DFT results

Pca2₁ Hf₀.₅Zr₀.₅O₂ with 6.25% Sc on cation sites, compensated by vacancies on 1.56% of O sites (single-domain (111) epitaxial film at +2% in-plane biaxial strain, single Hf₁₅Zr₁₅Sc₂O₆₃ SQS, 1 ∥ long axis, 3 ∥ polarization defined relative to the fluorite phase) was studied in r2SCAN+rVV10 (remark: not checked against measurements), where its C44 equals 78 GPa, its C55 equals 65 GPa and its C66 equals 103 GPa.
Within r2SCAN+rVV10, the band of the antisymmetric deformation of CH3 bonded to N (mixed with the antisymmetric deformation of CH3 bonded to C; 6 modes per cell) at the reacting site after the step Si-H* + Hf(NEtMe)4 → Si-Hf(NEtMe)3* + HNEtMe on H-terminated Si(100)-(2×1) (one H per dimer atom) (computational cell 1.2 nm² in area) (remark: the product may have lower forms) is found to have a relative weight of the specified vibration in the band of 70 %.
Within HSE06 ΔSCF on r2SCAN geometries, an O atom (of a hydroxyl; neighbours Ga at 1.89 Å (which has 4 O), Zn at 2.06 Å (4 O); H at 0.965 Å; 0.97 Å from the defect) at interstitial H (charge +1; as a hydroxyl; nearest metals Ga at 2.4 Å, Zn at 2.6 Å, Zn at 2.7 Å, Zn at 2.8 Å and Ga at 3.2 Å) in amorphous multicomponent oxide with In, Ga and Zn cations in a mole ratio of 1:3:6 (remark: a learned potential made the glass; without the cell's charged background, about 0.2 eV higher per unit of positive charge) is found to have an O 1s binding energy relative to the average for oxygen in the defect-free film of 1.83 eV.
a Si dangling bond (backed by three Si) near the interface of Al-doped HfO2/SiO2 on Si(001) (0.7 Å into the Si from interface 4, the lower (001) face of Si against SiO2) was studied in hybrid DFT (HSE06) (remark: one site in one model; this method failed its lab check), where its ε_vert(+1→0) − EV(Si) equals 0.35 eV, its ionic relaxation energy in charge state 0 after a vertical transition from charge state +1 equals 0.27 eV and its mass-weighted distortion ΔQ (+1/0) equals 2.6 amu^½ Å.
Within DFT (PBEsol), a foreign Si atom on the (110) crystal face of molybdenum (Im3̄m) ((5 4 1̄) vicinal slab, no reconstruction, steps ∥ [11̄1], terraces 11.5 Å across, 1 Si/8.1 Å of step, Si-for-Mo substitution in the surface layer at the step foot) (remark: converged only to about 0.04 eV) is found to have a work function change relative to the clean surface of -0.03 eV.
A Zn atom (neighbours O at 2.02, 2.02, 2.03, 2.14 and 2.33 Å; nearest metal Zn at 2.83 Å) in amorphous In-Ga-Zn oxide (In:Ga:Zn = 1:1:4) (defect-free, quenched sample 1) was studied in LAK ΔSCF on r2SCAN geometries (remark: not checked against measurements; a learned potential made the glass), where its Zn 2p binding energy relative to the average for zinc in the defect-free film equals 0.09 eV.
Within rev-vdW-DF2, atomic Cl coadsorbed with 11.8 preadsorbed O atoms per nm² on Ru(0001) (slab area 1.02 × 10⁻¹⁴ cm² per cell) is found to have a minimum adsorbate–surface Cl–Ru distance of 2.42 Å.
Ir on Si's site in β-Si3N4 (P63/m) (net spin 1 μB at charge -4 and 0 μB at charge -5) was studied in HISS (remark: an unsure charge correction; such values missed their lab check), where its vertical optical ionization energy, electron to the conduction band, initial charge state -5 equals 1.28 eV and its vertical photoluminescence energy for hole capture at charge -5 equals 5.35 eV.
Within DFT (PBEsol), zinc blende GaN doped with Zr on 12.5% of cation sites, charge-compensated by cation vacancies on 4.17% of cation sites (zero stress, one Ga₄₀Zr₆N₄₈ special quasirandom structure (SQS)) (remark: the same calculation in HSE06 missed its lab check) is found to have a computed energy gap (counting any defect levels) of 1.31 eV.
Within r2SCAN+rVV10, the reaction NH2* + Hacac → acac* + NH3 (Hacac = acetylacetone (enol)) on AlN(0001) with a mixed 3:1 NH₂:NH₃ termination, one group on every top Al atom (1.00 nm² of surface per supercell) (remark: this method missed its lab check on barriers; from a constrained structure, not a true saddle; the polar slab has an unscreened field) is found to have an Ea from the adsorbed state of 3.81 eV and a transition-state energy referenced to the reactants at infinite separation of 3.19 eV.
Within r2SCAN on HSE06 geometries, an interstitial N atom in IGZO (P2/m) (Ga and Zn ordered in rows, charge +1, spin 1, about Cs symmetry, nucleus: O with 1 Ga at 1.93 Å and 3 In at 2.19 to 2.23 Å, 2.66 Å from the atom with the most spin) (remark: this charge is never the stable one; in a test radical the isotropic part was over 25% off the all-electron value) is found to have an isotropic ¹⁷O hyperfine constant A_iso of -6.63 MHz and an A_dip(¹⁷O) (A∥ = A_iso + 2A_dip) of 1.81 MHz.
Within r2SCAN+rVV10, the reaction SiH4 → SiH3* + H* on amorphous Al₂O₃ surface bearing 7.2 OH groups per nm² (1.11 nm² of surface per supercell) (remark: this method missed its lab check on barriers; includes a surface proton's move; one patch of a glass that a learned potential made; the slab has a lower form) is found to have an Ea from the adsorbed state of 0.96 eV.
Within ωB97M-V//ωB97X-D3(BJ), the gas-phase dissociative ionization e⁻ + Y(iPr-fmd)2 → Y(iPr-fmd)⁺ + iPr-fmd + 2 e⁻ (iPr-fmd: N,N'-diisopropylformamidinato) (remark: not checked against measurements) is found to have a thermochemical threshold at 0 K of 9.62 eV.
Within DFT (PBEsol), m-ZrO₂ (space group P21/c) with substitutional Ta at 12.5% of cation sites and N at 6.25% of anion sites (zero stress, one Zr₂₈Ta₄O₆₀N₄ special quasirandom structure (SQS)) (remark: not checked against measurements) is found to have an average ion-clamped dielectric constant ε∞ of 5.67.
Within r2SCAN + transition-state theory, interstitial hydrogen in amorphous indium gallium zinc oxide (In:Ga:Zn = 1:1:2) (realization no. 2 of the 162-atom cell) (remark: a learned potential made the glass; the activation energy is too high, to judge by measurements) is found to have a diffusion activation energy of the defect (charge state +1, 100–400 °C) of 0.94 eV and a log D0 (base 10, D0 in cm²/s) from the Arrhenius relation D = D0 exp(-Ea/kT), q = +1, 100 to 400 °C of -3.0.
Within DFT (r2SCAN), O bound to the Ru vacancy in ruthenium aluminide (Pm3̄m) (remark: not checked against measurements) is found to have a base-10 logarithm of the number of vacancies per host atom needed to bind half of the oxygen atoms at 100 °C of -14.1, a base-10 logarithm of the number of vacancies per host atom needed to bind half of the oxygen atoms at 400 °C of -8.2 and a base-10 logarithm of the number of vacancies per host atom needed to bind half of the oxygen atoms at 800 °C of -5.5.
Within r2SCAN+rVV10, the band of the bend of OH bonded to Si (mixed with the umbrella of CH3 bonded to Si; the highest in wavenumber of 3 such; one mode per cell) at the reacting site after the step O-H* + SiMe2(NMe2)2 → O-SiMe2(NMe2)* + HNMe2 on hydroxylated (101) face of α-cristobalite SiO₂ with 4.9 OH nm⁻² present as single silanols (computational cell 1.6 nm² in area) (remark: such values missed their lab check in r2SCAN+rVV10; the product may have lower forms) is found to have a harmonic frequency ω of 1279 cm^-1.
Within DD-RSH-CAM, Ru on Mo's site in 2H-MoTe2 (P63/mmc) (remark: a lower state may be missing) is found to have a lowest thermodynamically stable charge state of -1 e.
A defect pair of a vacancy on the O sublattice and a Nb-on-Hf substitution in baddeleyite-type hafnium oxide (at the O site with 3 Hf neighbors (average distance 2.08 Å), spin moment 1 μB in the +2 charge state and 0 μB in the +1 charge state) was studied in hybrid DFT (HSE06) (remark: a lower electronic state was found; the host also self-traps holes; such barriers missed their lab check, and real ones can be far lower), where its classical hole-capture energy barrier from the crossing of the configuration-coordinate curves, initial charge +1 equals 1.63 eV and its ΔEb for h⁺ capture (Marcus), initial charge state +1 equals 1.55 eV.
C on O's site in MgO (Fm-3m) (charge -1, spin 1/2, about D3d symmetry, nucleus: Mg with 5 O at 2.10 to 2.17 Å and 1 C at 2.11 Å, 2.11 Å from the atom with the most spin, mean of 6 alike) was studied in hybrid DFT (HSE06) (remark: the isotropic part lacks core polarization), where its isotropic part of the ²⁵Mg hyperfine tensor equals -7.75 MHz and its anisotropic ²⁵Mg hyperfine coupling constant b (A∥ = a + 2b) equals -1.35 MHz.
Within LAK on r2SCAN geometries, an O atom (bonded to 2 In and 1 Ga; 3.03 Å from the defect) at an O vacancy (charge +2; the missing O was bonded to 1 In, 1 Ga and 1 Zn; nearest metals Zn at 2.2 Å, In at 2.2 Å, Ga at 2.3 Å, Zn at 3.3 Å and In at 3.4 Å) in amorphous multicomponent oxide with In, Ga and Zn cations in a mole ratio of 4:2:3 (remark: such values missed their lab check; a learned potential made the glass) is found to have a C_Q (e²qQ/h) of ¹⁷O of 4.87 MHz.
the perovskite phase of CaTiO₃ ((111) film clamped to the lattice of SrRuO3, space group Pc, pseudocubic axes a ≤ b ≤ c) was studied in r2SCAN+rVV10 (remark: not checked against measurements), where its cell parameter a equals 3.844 Å, its length of lattice vector b equals 3.844 Å, its c equals 3.871 Å, its cell volume divided by the number of formula units equals 57.13 Å³, its average cation–anion–cation bond angle between linked octahedra equals 154.3 deg and its maximum deviation from 90° of the angles between lattice vectors equals 2.0 deg.
Within PBE0-D3(BJ)//ωB97X-D3(BJ), gaseous CdBr2 (name: cadmium dibromide) is found to have a vertical IP of 10.16 eV.
Within PBEsol on r2SCAN geometries, a single Cu atom inserted into an amorphous SiCN:H network with 39 at.% H (total charge +2, EF halfway between the band edges, sample mean over cells with the metal at each cell's lowest-energy site) (remark: not checked against measurements; the glass is a bond-switching model; an electronic state is unsure; the glass settled further in some cells) is found to have a solution energy relative to bulk Cu of 4.27 eV and a solution energy referenced to the isolated Cu atom of 0.20 eV.